Simulation summary

When Ag3AsS3 (R3c) is calculated with r2SCAN, averaged at 300 K, the ⟨m$_{h}$*⟩ is 0.57 m0.